Calculated properties

Crystal	Symmetry	Case	Method	Remark	Result
In2Al5As7	No. 8	neutral In_As (site 7 of 7), 42-atom simulation cell	r²SCAN+D4	-	net spin moment of the cell 2 μB; largest spin moment on one atom 0.242 μB
ordered W0.5Mo0.5	No. 38	neutral V_Mo (site 1 of 3), Mo-rich environment, 36 atoms per supercell	DFT-r2SCAN	doubtful	formation energy 3.49 eV
BaGa(100) surface	No. 139	slab thickness = 3.7 Å	rVV10+SOC	-	work function 3.51 eV
Ni2HfGe2(100) surface	No. 129	slab thickness = 7.5 Å	r²SCAN-L	-	calculated band gap 0.00 eV
Sc6WSb2	No. 157	Zr_Sc (11-fold site), 1 out of 18	PET-OMat-S+D3(BJ) (machine-learned potential)	-	substitution energy 0.29 eV
LiSnAs(10-11) surface	No. 166	slab thickness = 10.8 Å	DFT-HSE06	-	electron affinity 3.02 eV
K3Ag3Sb2	No. 166	neutral K_i, 32-atom simulation cell	DFT (LDA)	-	calculated widest gap near the Fermi level 1.114 eV; calculated gap between filled and empty levels 0.000 eV
ScPd5Te	No. 123	neutral C_i, 28-atom simulation cell	OFR2	-	density of states within about 0.4 eV of the Fermi level 0.449 states/eV per atom
CoSn4(100) surface	No. 125	slab thickness = 6.2 Å	DFT-HSE06	doubtful: it includes the strain energy of another functional's geometry	surface energy 0.21 J/m2
HfPtS2Se2	No. 164	neutral Pt_S, 24-atom simulation cell	evGW0@r²SCAN	-	calculated widest gap near the Fermi level 1.727 eV; calculated gap between filled and empty levels 1.727 eV
In6Ga2TeSe7	-	Hg_In (site 3 of 6) in a sheet, 1 out of 12	DFT-PBEsol	-	electron affinity 5.53 eV
ScInGaN3	No. 156	neutral V_Ga (site 1 of 2), 36-atom simulation cell	DD-r²SCANH	-	calculated widest gap near the Fermi level 0.889 eV; calculated gap between filled and empty levels 0.889 eV; net spin moment of the cell 3 μB; largest spin moment on one atom 0.686 μB